formula; space group; system; functional; remark; result
CTe₂; Pbcn; -; DFT-LDA; doubtful; average electron effective mass 0.66 mₑ
tungsten gallium carbide (W₃GaC₂); P6₃/mmc; (0001) in-plane biaxial strain of -2.4%; TASK; -; calculated band gap 0.0 eV
Li₃La₃Pd₂PtSi₃; Imm2; -; PET-OMAD-S (machine-learned potential); -; formation energy -0.6 eV per atom
C7H9N; Fdd2; at 1.5 GPa; HSE06+D3; -; "longest center-to-vertex distance in the H coordination polyhedron 1.092 Å; volume strain εV -10.17 %"
barium silver germanide (BaAg₂Ge₂); I4/mmm; uniaxial strain ∥ [100]: +1.6%; r2SCAN meta-GGA; -; "N(E) within ~0.2 eV of EF 0.360 states/eV per atom; strain energy 1.387 meV atom⁻¹; uniaxial tensile stress (negative in compression) 1.341 GPa"
B₅AlN₄P₂; R3; +1% biaxial strain parallel to (0001), zero out-of-plane strain; rSCAN; -; calculated minimum direct band gap 2.893 eV
LaYO3; R-3; at 3 GPa; r2SCAN meta-GGA; -; calculated minimum direct band gap 4.902 eV
Y4PSe2S; P2/m; -; mBEEF; -; "power reflection coefficient at 589 nm 44.55 %; refractive index at 589 nm 0.941; extinction coefficient at 589 nm 1.738; refractive index at 193 nm 2.178; extinction coefficient at 193 nm 1.706"